Q: What does r2SCAN+D3(BJ) give for a neutral Nb monovacancy (site 1 of 3) in trigonal TaNb<sub>3</sub>S<sub>4</sub>Se<sub>4</sub> (P3m1) (36-atom cell)?
A: The average outward relaxation of the first-neighbor shell around the defect is -0.018 Å and the greatest distance moved by any host atom is 1.137 Å.

Task: estimate the PBEsol result for a neutral C monovacancy in hexagonal ScNbInC (P-6m2) (32-atom cell).
Answer: average outward relaxation of the first-neighbor shell around the defect 0.052 Å and greatest distance moved by any host atom 0.063 Å

Task: estimate the PBEsol result for a neutral Mo vacancy in W2MoSi6 (C222) (36-atom cell).
Answer: average outward relaxation of the first-neighbor shell around the defect -0.074 Å and greatest distance moved by any host atom 0.119 Å

Q: What does PBE+D3(BJ) give for a neutral S vacancy (next to 3 Mo) in WMoS4 (P-6m2) (under -3% of biaxial strain in the (0001) plane, 24-atom cell)?
A: The average outward relaxation of the first-neighbor shell around the defect is -0.030 Å and the greatest distance moved by any host atom is 0.040 Å.

Task: estimate the LDA result for a neutral Ti monovacancy (site 2 of 3) in tetragonal Ba<sub>2</sub>SrTi<sub>3</sub>O<sub>9</sub> (P4mm) (30-atom cell).
Answer: average outward relaxation of the first-neighbor shell around the defect 0.117 Å and greatest distance moved by any host atom 0.201 Å

Q: What does PBEsol give for a neutral Ga monovacancy (4-fold site) in trigonal Ga<sub>2</sub>Al<sub>2</sub>N<sub>3</sub>P (P3m1) (32-atom cell)?
A: The average outward relaxation of the first-neighbor shell around the defect is 0.132 Å and the greatest distance moved by any host atom is 0.243 Å.

Task: estimate the r2SCAN+D3(BJ) result for a neutral O monovacancy (3-fold site) in monoclinic H<sub>4</sub>CdZnO<sub>4</sub> (P2/m) (30-atom cell).
Answer: average outward relaxation of the first-neighbor shell around the defect -0.904 Å and greatest distance moved by any host atom 1.001 Å

Q: What does PBEsol give for a neutral Pt-on-Mo antisite in orthorhombic MoPt<sub>2</sub>Si<sub>3</sub> (Pmc2<sub>1</sub>) (24-atom cell)?
A: The average outward relaxation of the first-neighbor shell around the defect is 0.009 Å and the greatest distance moved by any host atom is 0.195 Å.

Q: What does PBEsol give for a neutral Pt-on-S antisite in Pt3S2Se4 (C2/m) (27-atom cell)?
A: The average outward relaxation of the first-neighbor shell around the defect is -0.024 Å and the greatest distance moved by any host atom is 0.263 Å.

Q: What does PBEsol give for a neutral La monovacancy in rhombohedral La<sub>2</sub>SbBi (R-3m) (28-atom cell)?
A: The average outward relaxation of the first-neighbor shell around the defect is -0.003 Å and the greatest distance moved by any host atom is 0.048 Å.

Q: What does PBEsol give for a neutral Sc monovacancy (site 1 of 2) in tetragonal YSc<sub>2</sub>InN<sub>4</sub> (I-4m2) (32-atom cell)?
A: The average outward relaxation of the first-neighbor shell around the defect is 0.182 Å and the greatest distance moved by any host atom is 0.223 Å.

Task: estimate the r²SCAN result for a neutral Se-on-S antisite (site 2 of 3) in orthorhombic Zn<sub>5</sub>S<sub>3</sub>SeTe (Imm2) (30-atom cell).
Answer: average outward relaxation of the first-neighbor shell around the defect 0.087 Å and greatest distance moved by any host atom 0.088 Å

Task: estimate the r²SCAN result for a neutral Ge monovacancy (site 2 of 2) in orthorhombic SnGe<sub>2</sub>SiO<sub>8</sub> (Imm2) (36-atom cell).
Answer: average outward relaxation of the first-neighbor shell around the defect 0.106 Å and greatest distance moved by any host atom 0.344 Å

Q: What does PBEsol give for a neutral In-on-Te antisite in rocksalt InTe (32-atom cell)?
A: The average outward relaxation of the first-neighbor shell around the defect is -0.056 Å and the greatest distance moved by any host atom is 0.056 Å.

Task: estimate the PBEsol result for a neutral Cu-on-Ag antisite (site 2 of 2) in cubic Ag<sub>2</sub>Cu<sub>3</sub>Se<sub>4</sub> (P-43m) (36-atom cell).
Answer: average outward relaxation of the first-neighbor shell around the defect -0.156 Å and greatest distance moved by any host atom 0.156 Å

Q: What does PBE give for a neutral Sn monovacancy in monoclinic SnSi<sub>3</sub>Ge<sub>4</sub> (Cm) (32-atom cell)?
A: The average outward relaxation of the first-neighbor shell around the defect is -0.318 Å and the greatest distance moved by any host atom is 0.461 Å.

Q: What does PBE+D3(BJ) give for a neutral Ga-on-Te antisite in trigonal In<sub>3</sub>GaTeSe<sub>3</sub> (P3m1) (32-atom cell)?
A: The average outward relaxation of the first-neighbor shell around the defect is -0.346 Å and the greatest distance moved by any host atom is 0.358 Å.

Task: estimate the PBE result for a neutral N monovacancy (site 2 of 2) in beta-Si<sub>3</sub>N<sub>4</sub> (28-atom cell).
Answer: average outward relaxation of the first-neighbor shell around the defect -0.100 Å and greatest distance moved by any host atom 0.201 Å

Task: estimate the PBE result for a neutral O monovacancy (next to 2 In, 1 Sc and 1 Zn) in orthorhombic ScZnInO<sub>4</sub> (Imma) (28-atom cell).
Answer: average outward relaxation of the first-neighbor shell around the defect 0.021 Å and greatest distance moved by any host atom 0.262 Å

Task: estimate the PBEsol result for a neutral Ti monovacancy in cubic SrTiO<sub>3</sub> (35-atom cell).
Answer: average outward relaxation of the first-neighbor shell around the defect 0.117 Å and greatest distance moved by any host atom 0.177 Å

Q: What does PBE give for a neutral Cu monovacancy (site 1 of 2) in triclinic NaLiCu<sub>2</sub>O<sub>4</sub> (P-1) (24-atom cell)?
A: The average outward relaxation of the first-neighbor shell around the defect is 0.087 Å and the greatest distance moved by any host atom is 1.096 Å.

Q: What does PBE give for a neutral Zn monovacancy in rhombohedral Li<sub>2</sub>CdZnP<sub>2</sub> (R3m) (24-atom cell)?
A: The average outward relaxation of the first-neighbor shell around the defect is 0.092 Å and the greatest distance moved by any host atom is 0.247 Å.

Q: What does PBE give for a neutral Al monovacancy (site 2 of 6) in monoclinic Al<sub>6</sub>PAs<sub>3</sub>Sb<sub>2</sub> (Cm) (36-atom cell)?
A: The average outward relaxation of the first-neighbor shell around the defect is -0.216 Å and the greatest distance moved by any host atom is 0.550 Å.

Task: estimate the PBEsol result for a neutral O monovacancy (site 1 of 2) in rhombohedral Mg<sub>2</sub>GeSiO<sub>6</sub> (R3) (40-atom cell).
Answer: average outward relaxation of the first-neighbor shell around the defect -0.014 Å and greatest distance moved by any host atom 0.391 Å